Calculated properties

| Crystal | System | Functional | Remark | Result |
|---|---|---|---|---|
| bare TaN(100) (cubic, distorted) | reaction Ru(dmbd)(CO)3 → Ru(dmbd)(CO)2* + CO* (Ru(dmbd)(CO)3 = tricarbonyl(2,3-dimethylbutadiene)ruthenium), cell footprint 1.54 nm² | RPBE//r2SCAN+rVV10 | r2SCAN+rVV10 missed its lab check on barriers; a lower path may exist; a structure isn't fully relaxed; an unconfirmed saddle; includes a rearrangement of the surface; its electronic state is in doubt; the adsorbed molecule has a nearly broken bond; the ideal slab's distortion is peculiar to this cell | ΔE‡ (from the adsorbed state) 0.80 eV |
| (0001)-oriented β-Si3N4 surface functionalized with chlorine at 6.0 atoms/nm² and NH at 6.0 groups/nm² | reaction Cl* + RuO4 → RuO4Cl* (bound by one of its O in the place of that Cl), cell footprint 1.50 nm² | optB88-vdW//r2SCAN+rVV10 | r2SCAN+rVV10 missed its lab check on barriers; a lower path may exist | ΔE‡ (from the adsorbed state) 1.71 eV; TS energy relative to separated reactants 1.39 eV |
| TiN (100), bare | reaction C6H5S* + H2 → PhSH + H* at a full inhibitor layer of benzenethiol (bound by PhSH → C6H5S* + ½ H2; 2.8 per nm²), cell footprint 1.78 nm² | r2SCAN+rVV10 | this method missed its lab check on layers' densities and losses | ΔE‡ (from the adsorbed state) 1.01 eV; TS energy relative to separated reactants 0.82 eV; reaction energy to the adsorbed products, relative to the separated reactants 0.70 eV |
| hydroxylated wz-ZnO(0001) slab with a bridging OH surface density of 5.6 nm⁻² | reaction C4H9S* → C4H8 + SH* at a full inhibitor layer of butanethiol (bound by BuSH + OH* → C4H9S* + H2O; 5.5 per nm²), cell footprint 1.44 nm² | optB88-vdW//r2SCAN+rVV10 | r2SCAN+rVV10 missed its lab check on layers' densities and losses; the polar slab has an unscreened field | Ea 2.75 eV; reaction energy ΔE, products in the adsorbed state 0.88 eV; ΔEr (gaseous product desorbed) 1.49 eV; energy cost of desorbing the volatile by-product 0.60 eV |
| SiO2(101) (α-cristobalite, NH2 coverage 4.9 nm⁻²) | reaction N-H* + RuCp2 → N-Ru(C5H5)* + CpH (RuCp2 = bis(cyclopentadienyl)ruthenium), cell footprint 1.63 nm² | ωB97M-V//r2SCAN+rVV10 | r2SCAN+rVV10 missed its lab check on barriers; a higher saddle may lie on the way; the slab has a lower form; the surface is metastable, as it has a lower form | ΔE‡ (from the adsorbed state) 3.00 eV; TS energy relative to separated reactants 2.13 eV |
| Ru (0001), bare | reaction Hf(NEtMe)4 → C12H31HfN4* + H* (by C-H scission; Hf(NEtMe)4 = tetrakis(ethylmethylamido)hafnium) at a full inhibitor layer of pyridine (bound by pyridine → pyridine*; 2.5 per nm²), cell footprint 1.57 nm² | r2SCAN+rVV10 | not checked against measurements; the inhibitors move aside, over an unknown barrier | ΔE‡ (from the adsorbed state) 1.12 eV |
| Cu (111), bare | reaction Ru(acac)3 → Ru(acac)2* + acac* (Ru(acac)3 = tris(acetylacetonato)ruthenium), cell footprint 1.48 nm² | rev-vdW-DF2//r2SCAN+rVV10 | r2SCAN+rVV10 missed its lab check on barriers; a lower, reacted state exists; the saddle may be that of another motion | ΔE‡ (from the adsorbed state) 0.43 eV |
| a-HfO2 (6.7 OH nm⁻²) bearing Ru(chd)(CO)2* from Ru(chd)(CO)3 → Ru(chd)(CO)2* + CO | reaction Ru(chd)(CO)2* + H2 → Ru(chd)(CO)(H2)* + CO, cell footprint 1.19 nm² | HSE06-D3(BJ)//r2SCAN+rVV10 | not checked against measurements; one patch of a glass that a learned potential made | ΔE‡ (from the adsorbed state) 1.54 eV; TS energy relative to separated reactants 1.42 eV; reaction energy to the adsorbed products, relative to the separated reactants 1.36 eV; reaction energy including product desorption, relative to the separated reactants 1.49 eV; energy cost of desorbing the volatile by-product 0.12 eV |
| Co(0001) slab carrying a complete H adlayer in the fcc hollows | reaction MoO2Cl2 → MoO2Cl* + Cl*, cell footprint 0.84 nm² | rev-vdW-DF2//r2SCAN+rVV10 | r2SCAN+rVV10 missed its lab check on barriers; an unconfirmed saddle | ΔE‡ (from the adsorbed state) 1.47 eV; TS energy relative to separated reactants 1.10 eV |
| Cu2O(100) with 5.6 bridging OH per nm² (a model of copper's native oxide), carrying the product of O-H* + RuCpEt(CO)2 → O-RuEt(CO)2* + CpH | reaction RuEt(CO)2* + H2 → RuH(CO)2* + C2H6, cell footprint 1.43 nm² | r2SCAN+rVV10 | not checked against measurements; a higher saddle may lie on the way; the path was followed in a higher electronic state; the precursor's own reaction is doubtful | ΔE‡ (from the adsorbed state) 1.09 eV; TS energy relative to separated reactants 1.01 eV |
| hydrogen-passivated Si0.5Ge0.5(100)-(2×1) surface with a single H on every dimer atom | reaction Ge-H* + Si3H8 → Ge-SiH3* + SiH3(SiH3), cell footprint 1.22 nm² | HSE06-D3(BJ)//r2SCAN+rVV10 | r2SCAN+rVV10 missed its lab check on barriers; one random arrangement of the alloy | ΔE‡ (from the adsorbed state) 2.15 eV; TS energy relative to separated reactants 1.46 eV |
| OH-terminated amorphous Al2O3 (7.2 OH nm⁻²) | reaction O-H* + MoO2(acac)2 → O-MoO2(acac)* + Hacac (MoO2(acac)2 = bis(acetylacetonato)dioxomolybdenum) at a full inhibitor layer of aniline (bound by aniline + OH* → C6H6N* + H2O; 4.5 per nm²), cell footprint 1.11 nm² | r2SCAN+rVV10 | not checked against measurements; a surface atom is drawn up, over an unknown barrier; crowded by its periodic images; from a constrained structure, not a true saddle; one patch of a glass that a learned potential made; the slab has a lower form | ΔE‡ (from the adsorbed state) 5.08 eV |
| W (110), bare | reaction MoO2Cl2 → MoO2Cl2* (between the inhibitors) at a full inhibitor layer of butanethiol (bound by BuSH → C4H9S* + ½ H2; 6.1 per nm²), less one molecule per cell,, cell footprint 1.48 nm² | r2SCAN+rVV10 | not checked against measurements; the adsorbed precursor is ionized, so this holds only at about one per cell; the inhibitors move aside, over an unknown barrier; the reference layer relaxed to a lower form; the top may be a constrained point on the way into the layer | ΔE‡ (from the adsorbed state) 0.11 eV |
| AlN(0001), with NH2 on three in four of the top Al atoms and NH3 on the rest, carrying the product of N-H* + MoOF4 → N-MoOF3* + HF | reaction MoOF3* + H2 → MoHOF2* + HF, 1.00 nm² cell | optB88-vdW//r2SCAN+rVV10 | not checked against measurements; the polar slab has an unscreened field; the precursor's own reaction is doubtful; the reference surface relaxed to a lower form | ΔE‡ (from the adsorbed state) 1.42 eV; TS energy relative to separated reactants 1.35 eV; reaction energy to the adsorbed products, relative to the separated reactants 1.07 eV; reaction energy including product desorption, relative to the separated reactants 1.59 eV; energy cost of desorbing the volatile by-product 0.52 eV |
| amorphous MoO3 with an OH density of 4.1 nm⁻², as a model of native Mo oxide | reaction O-[C4H12NSi]* + Ru(EtCp)2 → O-Ru(EtCp)* + [C4H12NSi]EtCp (Ru(EtCp)2 = bis(ethylcyclopentadienyl)ruthenium) at a full inhibitor layer of bis(dimethylamino)dimethylsilane (bound by SiMe2(NMe2)2 + H* → SiC4H12N* + C2H7N; 2.0 per nm²), less one molecule per cell,, cell footprint 1.46 nm² | HSE06-D3(BJ)//r2SCAN+rVV10 | not checked against measurements; from a constrained structure, not a true saddle; its electronic state is in doubt; one patch of a glass that a learned potential made; the adsorbed precursor is ionized, so this holds only at about one per cell | ΔE‡ (from the adsorbed state) 3.74 eV |
| Mo(110), with half a layer of O in threefold hollows (2×1) | reaction Ru(EtCp)2 → C14H17Ru* + H* (by C-H scission, on the surface's metal atoms; Ru(EtCp)2 = bis(ethylcyclopentadienyl)ruthenium), 1.12 nm² cell | rev-vdW-DF2//r2SCAN+rVV10 | r2SCAN+rVV10 missed its lab check on barriers | ΔE‡ (from the adsorbed state) 0.70 eV; TS energy relative to separated reactants -0.23 eV |